DFT results

When the (110) face of tetragonal Zn5AgSc4 (#123) (9.3-Å-thick slab) is calculated with r²SCAN+SOC (remark: doubtful: it includes the strain energy of another functional's geometry), the surface energy is 1.28 J/m2.
When the (001) face of orthorhombic Pd3K2Te4 (#69) (6.7-Å-thick slab) is calculated with MACE-MPA-0 (machine-learned potential), the surface energy is 0.06 J/m2.
When the (100) face of tetragonal Ni2HfSi2 (#139) (7.4-Å-thick slab) is calculated with PBEsol, the surface energy is 2.53 J/m2.
We ran TM on the (100) surface of GaAl2N3 (I-4m2) (7.8 Å film) (remark: doubtful: it includes the strain energy of another functional's geometry) and found that its surface energy is 2.40 J/m2.
We ran HSE06 on the (110) face of cubic CoMoTiHf (#216) (8.8-Å-thick slab) (remark: doubtful: it includes the strain energy of another functional's geometry) and found that its surface energy is 2.55 J/m2.
When the (101) face of tetragonal In2Ni4Sr (#140) (11.0-Å-thick slab) is calculated with r2SCAN, the surface energy is 1.17 J/m2.
When the (11-20) face of rhombohedral NiInO3 (#161) (5.2-Å-thick slab) is calculated with HSE06 (remark: doubtful: it includes the strain energy of another functional's geometry), the surface energy is 0.86 J/m2.
When the (100) face of tetragonal MoKPO5Cl (#129) (12.9-Å-thick slab) is calculated with r2SCAN, the surface energy is 0.44 J/m2.
We ran HSE06 on the (100) surface of Zr4TiIn3 (I4/mmm) (4.3 Å film) (remark: doubtful: it includes the strain energy of another functional's geometry) and found that its surface energy is 1.46 J/m2.
When the (11-20) face of trigonal ordered AlP0.5As0.25Sb0.25 (#156) (6.0-Å-thick slab) is calculated with PBEsol+D3(BJ) (remark: doubtful: it includes the strain energy of another functional's geometry), the surface energy is 0.97 J/m2.
We ran PET-MAD-S 1.6 (machine-learned potential) on the (100) face of tetragonal Ti4N3 (#139) (10.4-Å-thick slab) and found that its surface energy is 1.88 J/m2.
We ran LDA on the (010) surface of Bi4SeTe5 (C2/m) (8.7 Å film) (remark: doubtful: it includes the strain energy of another functional's geometry) and found that its surface energy is 0.45 J/m2.
We ran MACE-MPA-0 (machine-learned potential) on the (100) surface of Fe2Ni5 (C2/m) (5.0 Å film) and found that its surface energy is 2.30 J/m2.
We ran r2SCAN on the (110) face of tetragonal Pd3Ti5 (#123) (4.1-Å-thick slab) and found that its surface energy is 1.98 J/m2.
When the (001) face of orthorhombic ScGe (#62) (5.4-Å-thick slab) is calculated with WC (remark: doubtful: it includes the strain energy of another functional's geometry), the surface energy is 1.77 J/m2.
When the (010) face of orthorhombic Zn6HfSc5 (#65) (14.0-Å-thick slab) is calculated with WC (remark: doubtful: it includes the strain energy of another functional's geometry), the surface energy is 1.70 J/m2.